Relaxed structures from a DFT study of Mo on W's site in free-standing monolayer WSe2 (2H) under 2% biaxial compression

They can include metastable forms and reference structures, such as a clean host or a free molecule. Learned potentials proposed many of the starting structures, and made any amorphous part.

A slab (MoSe72W35), relaxed in rev-vdW-DF2:
108
Lattice="19.4298 0 0 -9.7149 16.8267 0 0 0 19" pbc="T T F"
Se 0.001 1.869 7.797
Se 3.237 1.868 7.797
Se 6.477 1.869 7.794
Se 9.716 1.87 7.794
Se 12.955 1.869 7.794
Se 16.195 1.869 7.795
Se -1.618 4.676 7.795
Se 1.619 4.675 7.795
Se 4.857 4.673 7.795
Se 8.096 4.674 7.794
Se 11.334 4.674 7.794
Se 14.573 4.674 7.794
Se -3.238 7.479 7.794
Se 0 7.479 7.794
Se 3.238 7.478 7.795
Se 6.477 7.478 7.795
Se 9.715 7.478 7.794
Se 12.953 7.479 7.794
Se -4.858 10.283 7.794
Se -1.619 10.283 7.794
Se 1.619 10.282 7.794
Se 4.857 10.282 7.794
Se 8.096 10.283 7.794
Se 11.334 10.284 7.794
Se -6.475 13.088 7.794
Se -3.237 13.087 7.794
Se 0.001 13.087 7.793
Se 3.239 13.087 7.793
Se 6.476 13.087 7.793
Se 9.716 13.09 7.795
Se -8.095 15.893 7.797
Se -4.855 15.89 7.793
Se -1.618 15.891 7.794
Se 1.62 15.891 7.793
Se 4.858 15.891 7.793
Se 8.1 15.894 7.797
Mo 0.003 0.002 9.5
W 6.478 -0.001 9.5
W 9.716 0 9.499
W 12.954 -0.001 9.499
W -1.614 2.805 9.5
W 1.616 2.805 9.501
W 4.858 2.803 9.501
W 8.096 2.804 9.5
W 11.335 2.804 9.499
W 14.574 2.804 9.5
W -3.238 5.609 9.5
W 0.001 5.61 9.501
W 3.239 5.609 9.501
W 6.477 5.608 9.5
W 9.715 5.609 9.5
W 12.954 5.608 9.5
W -4.857 8.414 9.5
W -1.619 8.414 9.5
W 1.619 8.413 9.501
W 4.858 8.413 9.5
W 8.096 8.413 9.5
W 11.334 8.414 9.5
W -6.477 11.218 9.5
W -3.238 11.217 9.5
W 0 11.218 9.5
W 3.239 11.217 9.5
W 6.476 11.218 9.5
W 9.715 11.22 9.5
W -8.093 14.025 9.5
W -4.856 14.022 9.5
W -1.618 14.021 9.5
W 1.62 14.022 9.499
W 4.857 14.022 9.499
W 8.095 14.025 9.499
W -6.476 16.823 9.5
W 6.479 16.824 9.499
Se 0.001 1.868 11.204
Se 3.237 1.868 11.205
Se 6.477 1.869 11.206
Se 9.716 1.869 11.205
Se 12.954 1.869 11.205
Se 16.194 1.868 11.204
Se -1.619 4.676 11.206
Se 1.619 4.675 11.207
Se 4.858 4.673 11.207
Se 8.096 4.674 11.206
Se 11.335 4.674 11.205
Se 14.573 4.673 11.206
Se -3.239 7.479 11.206
Se 0 7.48 11.207
Se 3.239 7.479 11.207
Se 6.477 7.478 11.206
Se 9.715 7.478 11.206
Se 12.953 7.478 11.205
Se -4.858 10.283 11.206
Se -1.619 10.283 11.206
Se 1.619 10.283 11.206
Se 4.858 10.283 11.206
Se 8.096 10.284 11.205
Se 11.334 10.284 11.205
Se -6.475 13.087 11.206
Se -3.237 13.087 11.206
Se 0.001 13.087 11.206
Se 3.239 13.087 11.205
Se 6.476 13.088 11.205
Se 9.715 13.09 11.205
Se -8.096 15.893 11.203
Se -4.855 15.89 11.207
Se -1.617 15.891 11.206
Se 1.62 15.891 11.205
Se 4.858 15.891 11.205
Se 8.1 15.894 11.202

A slab (MoSe72W35, charge -1, net moment 1 μB), relaxed in rev-vdW-DF2:
108
Lattice="19.4298 0 0 -9.7149 16.8267 0 0 0 19" pbc="T T F"
Se 0.001 1.863 7.799
Se 3.234 1.866 7.796
Se 6.479 1.869 7.791
Se 9.715 1.871 7.794
Se 12.952 1.876 7.791
Se 16.191 1.87 7.795
Se -1.617 4.677 7.795
Se 1.619 4.671 7.791
Se 4.855 4.671 7.798
Se 8.098 4.674 7.795
Se 11.338 4.672 7.78
Se 14.567 4.672 7.791
Se -3.235 7.477 7.791
Se 0 7.48 7.793
Se 3.237 7.484 7.791
Se 6.475 7.479 7.794
Se 9.716 7.477 7.795
Se 12.952 7.478 7.794
Se -4.858 10.28 7.797
Se -1.616 10.282 7.795
Se 1.624 10.28 7.779
Se 4.852 10.281 7.791
Se 8.097 10.287 7.797
Se 11.336 10.282 7.791
Se -6.476 13.093 7.792
Se -3.238 13.087 7.794
Se 0.002 13.084 7.795
Se 3.237 13.086 7.793
Se 6.479 13.089 7.79
Se 9.716 13.093 7.796
Se -8.09 15.889 7.775
Se -4.861 15.889 7.792
Se -1.617 15.894 7.797
Se 1.622 15.889 7.791
Se 4.856 15.889 7.795
Se 8.102 15.895 7.799
W 6.474 0.003 9.5
W 9.724 -0.001 9.5
W 12.95 0.002 9.5
W 16.189 0.002 9.5
W -1.622 2.806 9.5
W 1.616 2.805 9.5
W 4.862 2.796 9.5
W 8.095 2.804 9.5
W 11.335 2.816 9.5
W 14.573 2.804 9.5
W 0.008 5.608 9.5
W 3.232 5.611 9.5
W 6.475 5.611 9.5
W 9.731 5.6 9.5
W 12.944 5.603 9.5
W 16.189 5.61 9.5
W -4.852 8.406 9.5
W -1.619 8.413 9.5
W 1.62 8.424 9.5
W 4.858 8.413 9.5
W 8.093 8.414 9.5
W 11.334 8.415 9.5
W -3.238 11.22 9.5
W 0.017 11.208 9.5
W 3.229 11.211 9.5
W 6.472 11.222 9.5
W 9.725 11.219 9.5
W 12.949 11.219 9.5
W -8.091 14.039 9.5
W -4.855 14.021 9.5
W -1.621 14.021 9.5
W 1.62 14.022 9.5
W 4.862 14.016 9.5
W 8.094 14.025 9.5
Mo -9.688 16.812 9.5
W -6.489 16.815 9.5
Se 0.001 1.863 11.201
Se 3.234 1.866 11.204
Se 6.479 1.869 11.21
Se 9.715 1.871 11.206
Se 12.952 1.876 11.209
Se 16.191 1.87 11.204
Se -1.617 4.677 11.205
Se 1.619 4.671 11.209
Se 4.855 4.671 11.203
Se 8.098 4.674 11.205
Se 11.338 4.672 11.22
Se 14.567 4.672 11.209
Se -3.235 7.477 11.209
Se 0 7.48 11.207
Se 3.237 7.484 11.209
Se 6.475 7.479 11.206
Se 9.716 7.477 11.204
Se 12.952 7.478 11.206
Se -4.858 10.28 11.203
Se -1.616 10.282 11.205
Se 1.624 10.28 11.221
Se 4.852 10.281 11.209
Se 8.097 10.287 11.202
Se 11.336 10.282 11.209
Se -6.476 13.093 11.208
Se -3.238 13.087 11.206
Se 0.002 13.084 11.205
Se 3.237 13.086 11.206
Se 6.479 13.089 11.209
Se 9.715 13.093 11.204
Se -8.09 15.889 11.225
Se -4.861 15.889 11.208
Se -1.617 15.894 11.203
Se 1.622 15.889 11.209
Se 4.856 15.889 11.205
Se 8.102 15.895 11.201
